Computed values

When the recoil ejection of HfCl from the surface of hydroxylated m-HfO$_{2}$ (-111) with 2.3/nm² terminal OH and 2.3/nm² bridging OH, subsequently modified by adding HCl (0.8/nm²) (T = 0 K, supercell area 1.31 nm², outward normal recoil of the whole HfCl species, with its Hf atom 2.41 Å deeper than the topmost atom and 6 Hf–O bonds to the surface) is calculated with PBEsol on r2SCAN geometries (remark: not checked against measurements), the E$_{removal}$ (neutral HfCl to infinite separation, unrelaxed) is 21.14 eV.
When the recoil ejection of O from the surface of bare α-Al$_{2}$O$_{3}$(1-102) (O bonded to 4 Al atoms of the slab and 0.92 Å lower than the highest atom, initial velocity along the outward normal, 1.22 nm² supercell, T = 0 K) is calculated with RPBE on r2SCAN geometries (remark: not checked against measurements), the E$_{removal}$ (neutral O to infinite separation, unrelaxed) is 9.06 eV.